Computed values

* H abstraction from CH3CH2OH* to give CH3CH2O* and H* on Ru(0001) bearing 1.3 PhEt per nm², 1.59 nm² cell, PhEt: ethylbenzene: harmonic transition-state theory on RPBE//rev-vdW-DF2 log10 of the backward rate constant in s⁻¹ (300 °C, per site at unit coverages) 2.2
* tetragonal (P42/nmc) ZrO2 with Ca on 3.12% of the cation sites and compensating vacancies on 1.56% of the O sites, clamped to the polar phase's (001) plane at +1% biaxial strain, in its own lowest orientation, one quasi-random Zr31CaO63 cell: r2SCAN+rVV10 volume per cation site 34.49 Å³, mean in-plane stress (positive if tensile) 4.9 GPa
* low quartz (silica), Au interstitial (Au(i)), total magnetic moment 1 μB for q = +2 and 0 μB for q = +1: DD-r2SCAN transition level above valence band (+2/+1) 2.19 eV, transition level below conduction band (+2/+1) 8.39 eV
* ZnEt2 adsorbed on bare monoclinic ZrO2(-111), coverage 0.75 per nm², intact: r2SCAN+rVV10 shortest bond from adsorbate C to surface Zr 2.82 Å, shortest bond from adsorbate Zn to surface O 2.09 Å, largest change in Zn-C bond length on adsorption 0.098 Å, largest change in C-H bond length on adsorption 0.011 Å
* electron-induced dipolar dissociation of gaseous HfCl2Br into Br⁻ and HfCl2⁺: PBE0-D3(BJ)//ωB97X-D3(BJ) (remark: not checked against measurements) thermochemical threshold energy at 0 K 8.71 eV
* the gas-phase dissociative electron attachment e⁻ + Al(OMe)3 → Al(OMe)2⁻ + OCH3: B2GP-PLYP-D3(BJ)//ωB97X-D3(BJ) (remark: not checked against measurements) thermochemical threshold energy at 0 K 3.52 eV
* the second transition state in the aqueous cleavage of the Si-N bond of Si(NH2)2-NH in the ring Si(NH2)2NH(SiH2NH) (a cluster model of silicon nitride) by H3PO4, 3 further explicit waters, etchant at 1 mol/L, associative path; at this point: 2 H transfers: ωB97M-V/SMD//B3LYP-D4 Si-N Wiberg bond order (bond to the leaving group) 0.54, intrinsic atomic orbital charge on the central Si 1.71 e, intrinsic atomic orbital charge on the leaving N -1.12 e
* dissociation of adsorbed SiCl2F2 into SiCl2F* and F* on Si-terminated NbSi2(10-12): rev-vdW-DF2 F-Si distance in the transition state (breaking bond) 1.73 Å, magnitude of the transition state's imaginary frequency (rigid slab) 79 cm-1, net Bader charge on the adsorbate in the transition state -0.38 e, zero-point correction to the forward barrier -0.04 eV
* single N-for-O substitution in an amorphous InGaZnO4 model obtained by cooling at 3 K ps⁻¹, O site originally coordinated by three Ga atoms at 1.89, 1.89 and 1.92 Å: HISS (remark: a learned potential made the glass; not checked against measurements, and a related check on crystals missed; one site in one model) reaction energy of filling the O vacancy (negative if favourable) (from ½N2, charge 0 when empty and -1 when filled, Fermi level at the conduction band minimum) -0.50 eV, reaction energy of filling the O vacancy (negative if favourable) (from ½N2, charge +2 when empty and -1 when filled, Fermi level at the conduction band minimum) 0.40 eV
* fluorosilicate glass (SiOF) with 7% F (modelled as Si36F8O68), reaction Si-F + H2 → Si-H + HF of one molecule with one Si-F bond, at one 1.59 Å bond picked as typical, with the attacked Si bonded to 1 F and 3 O, and the leaving F to 1 Si: rev-vdW-DF2 on r2SCAN+rVV10 geometries (remark: the same calculation in r2SCAN+rVV10 missed its lab check on reaction energies; the glass is a bond-switching model) reaction energy (from the free gas and the empty glass, with the by-product removed to the gas, negative if favourable) 1.35 eV
* ZrO2 (polar orthorhombic, Pca2_1) co-doped with Al on 3.12% and Gd on 3.12% of cation sites, with charge-compensating vacancies on 1.56% of the O sublattice, at zero stress, single quasirandom Zr30AlGdO63 supercell without domain walls, tensor axes: 1 long axis, 3 along P (P = 0 in fluorite): DFT (LDA) (remark: not checked against measurements) elastic constant C11 359 GPa, elastic constant C22 380 GPa, elastic constant C33 370 GPa, elastic constant C23 131 GPa, elastic constant C13 119 GPa, elastic constant C12 150 GPa
* the gas-phase dissociation AlCl2(OSiH3)⁻ → AlCl(OSiH3) + Cl⁻: ωB97M-V//ωB97X-D3(BJ) (remark: not checked against measurements) dissociation energy at 0 K 2.52 eV